r2SCAN predicts that Na2Pd6P (Fm-3m) has a field gradient Vzz (Na) of 0.00 ×10²¹ V/m² and a field gradient Vzz (P) of 0.00 ×10²¹ V/m².